Computed values

compound  functional  remark  result
substitutional defect Hf_S in an unsupported 2H-MoS2 sheet one monolayer thick  HSE  a lower bound, as the guest's own compounds aren't counted; not checked against measurements  defect formation energy in the neutral charge state, Mo-rich limit, hcp Hf reference 1.13 eV; defect formation energy in the neutral charge state, S-rich limit, hcp Hf reference 2.59 eV
intralayer interstitial Ni in free-standing monolayer MoSe2 (2H phase)  HSE  the same atoms are lower as another defect; a hybrid suits the metal reservoir poorly; not checked against measurements  formation energy for charge state q = 0, with μ_Ni from face-centered cubic Ni 2.41 eV
CO-for-Se substitution in a suspended 2H-WSe2 monolayer  r²SCAN+rVV10  a lower bound, as the guest's own compounds aren't counted; not checked against measurements  formation energy in the neutral charge state in the W-rich limit, with C referenced to graphite and O to gas-phase O2 0.06 eV; formation energy in the neutral charge state in the Se-rich limit, with C referenced to graphite and O to gas-phase O2 0.87 eV
an adatom of H on free-standing monolayer WS2 (2H) under 2% biaxial compression  r²SCAN+rVV10  not checked against measurements  formation energy of the neutral defect relative to gas-phase H2 1.90 eV
Sb adatom on a freestanding 2H-MoTe2 monolayer  rev-vdW-DF2  not checked against measurements  uncharged defect formation energy with solid antimony as the reservoir 2.35 eV